{"formula": "NbVB4", "sg": "Immm", "case": "no spin", "xc": "r2SCAN", "incompressibility [GPa]": 292}
{"formula": "LaCo4B4", "sg": "P4_2/n", "xc": "PBE", "incompressibility [GPa]": 206}
{"formula": "TiP-type HfP", "xc": "r2SCAN", "incompressibility [GPa]": 153}
{"formula": "Ba3Sn2O5(OH)4", "sg": "C2", "xc": "r²SCAN+rVV10", "incompressibility [GPa]": 109}
{"formula": "UO3", "sg": "Pnma", "case": "no spin", "xc": "r2SCAN", "incompressibility [GPa]": 69}
{"formula": "BaPb", "sg": "Cmcm", "xc": "r2SCAN", "incompressibility [GPa]": 27}
{"formula": "V2BeB2", "sg": "Immm", "xc": "r2SCAN", "incompressibility [GPa]": 252}
{"formula": "Nb2N", "sg": "Pnnm", "case": "no spin", "xc": "r2SCAN", "incompressibility [GPa]": 264}
{"formula": "Pd6Sn2Ge", "sg": "P-62m", "case": "no spin", "xc": "r2SCAN", "incompressibility [GPa]": 151}
{"formula": "Tl2HgF4", "sg": "Cmmm", "xc": "r²SCAN+rVV10", "incompressibility [GPa]": 33}
{"formula": "ThIr2Ge2", "sg": "I4/mmm", "xc": "r2SCAN", "incompressibility [GPa]": 181}
{"formula": "La2(CN2)3", "sg": "C2/m", "xc": "r²SCAN+rVV10", "incompressibility [GPa]": 92}